Calculated properties

crystal & space group & system & method & number of unpaired electrons (q = +2) & number of unpaired electrons (q = +1) & number of unpaired electrons (q = -3) & μ_Zn in the PAW sphere at defect charge state q = +2 [μ_B] \\
\hline
B-Ta2O5 & C2/c & Zn on Ta's site & r²SCAN & 1 & 0.0 & 0.0 & 0.01 \\